Computed values

orthorhombic Ir₆RhTi₅ (#71) | DFT-r2SCAN | imaginary dielectric function ε2 (interband only) at 3 eV: 30 | imaginary dielectric function ε2 (interband only) at 5 eV: 13
Ti5Sn3P (P63/mcm) | DFT-r2SCAN | imaginary dielectric function ε2 (interband only) at 3 eV: 14 | imaginary dielectric function ε2 (interband only) at 5 eV: 12
tetragonal ZrMg₂Sc (#123) | DFT-r2SCAN | imaginary dielectric function ε2 (interband only) at 3 eV: 8.0 | imaginary dielectric function ε2 (interband only) at 5 eV: 4.7
orthorhombic Co₂Ta₃Hf (#42) | DFT-r2SCAN | imaginary dielectric function ε2 (interband only) at 3 eV: 19 | imaginary dielectric function ε2 (interband only) at 5 eV: 10